First-principles data

In7As3Te6 (space group F222, No. 22), wavelength: 850, thickness: 800, diameter: 10, bias: 2.8, gap: HSE06, bands: hse06 by a photodiode's simulation (drift-diffusion, with HSE06's gap and carriers and r2SCAN's spectrum) -> QE (λ = 850 nm) 94 %, photodiode saturation current density 14253.3 A/cm²